[HISS] O_i in a-InGaZnO4, site of a peroxide dumbbell at defect charge 0, one O lying 1.95 and 2.06 Å from two Zn atoms, its partner 1.90 Å from Ga and 2.32 Å from In (remark: a learned potential made the glass; not checked against measurements, and a related check on crystals missed; a single hole may be bound too weakly; one site in one model): U_eff = -1.97 eV
[TASK] O vacancy near the interface of SiO2 on both polar faces of 4H-SiC, C-face (000-1) 4H-SiC/a-SiO2 interface 2, site 3.8 Å into the SiO2, bonded to 2 Si (remark: one site in one model; the same calculation in HSE06 missed its lab check): disproportionation energy U_eff for 2 D^q → D^(q+1) + D^(q−1), q = +1 = -1.47 eV